Calculated properties

SrSnO2 (space group #99), same cell size and shape as BaSnO2 by r2SCAN → stiffness matrix element C11 64.51 GPa, stiffness matrix element C12 66.47 GPa, stiffness matrix element C13 21.60 GPa, stiffness matrix element C33 12.61 GPa, stiffness matrix element C44 13.70 GPa